According to HSE06+D3(BJ)-ATM, InSc$_{2}$GaO$_{6}$ (space group No. 146) (remark: doubtful: it includes the strain energy of another functional's geometry) has a formation energy referenced to the R3 phases of InGa$_{3}$O$_{6}$ and InSc$_{3}$O$_{6}$ of 19.67 meV per atom.